Simulation summary

crystal & case & theory & remark & result \\
\hline
I elimination from adsorbed SiI$_{4}$ to adsorbed SiI$_{3}$ on Si-terminated ZrSi$_{2}$(021) (lattice axes c < a < b) & - & harmonic transition-state theory on RPBE//rev-vdW-DF2 & it probably has a faster way to split & log10(k$_{1}$/s⁻¹), forward step, T = 200 °C 11.0; log10 of the reverse rate coefficient in s⁻¹ per surface site at 300 °C, for unit coverages of the reacting species 1.1 \\
WOF$_{4}$(a) + Si(CH$_{3}$)$_{3}$(a) → WOF$_{3}$(a) + SiF(CH$_{3}$)$_{3}$(a) on a W(110) surface & - & harmonic transition-state theory on r2SCAN+rVV10//rev-vdW-DF2 & the same calculation in rev-vdW-DF2 missed its lab check on barriers; the path may rise further; a lower minimum lies just before the saddle; only an estimate, as no saddle converged; further bonds break past the saddle & lg(k$_{f}$/s⁻¹) at 200 °C, site-normalised, unit coverages -0.3; lg(k$_{f}$/s⁻¹) at 300 °C, site-normalised, unit coverages 2.0; lg(k$_{f}$/s⁻¹) at 400 °C, site-normalised, unit coverages 3.6 \\
the reaction Ir(MeCp)(cod)* + O* → Ir(cyclo[C(CH2)CHCHCHCH])(cod)* + OH* on Ir(111) precovered with 5.0 O per nm² & 1.61 nm² cell, cod: 1,5-cyclooctadiene & harmonic transition-state theory on r2SCAN+rVV10//rev-vdW-DF2 & the same calculation in rev-vdW-DF2 missed its lab check on clean surfaces' barriers; may be too fast, as any rise to the separated fragments isn't counted & lg(k$_{f}$/s⁻¹) at 200 °C, site-normalised, unit coverages -2.7; lg(k$_{f}$/s⁻¹) at 300 °C, site-normalised, unit coverages 0.0; lg(k$_{f}$/s⁻¹) at 400 °C, site-normalised, unit coverages 2.0 \\
the reaction Hf(NH)Br* → HfBr* + NH* on Hf/N-terminated HfN(100) & - & harmonic transition-state theory on rev-vdW-DF2 & this method missed its lab check on barriers & log10(k$_{1}$/s⁻¹), forward step, T = 200 °C -15.8; log10(k$_{1}$/s⁻¹), forward step, T = 300 °C -10.7; log10(k$_{1}$/s⁻¹), forward step, T = 400 °C -7.1; log10 of the reverse rate coefficient in s⁻¹ per surface site at 300 °C, for unit coverages of the reacting species 10.1 \\